First-principles data

Cs2GeCl3I3 [R3m, No. 160], uniaxial ε_[0001] = +1.5%, ε_⊥ = 0 by DFT-HSE06 -> calculated energy band gap 1.11 eV